formula  symmetry  case  functional  calculated band gap [eV]
Y2Fe3Si  P63/mmc  (10-10) surface, 8.8 Å film  HSE06  0.00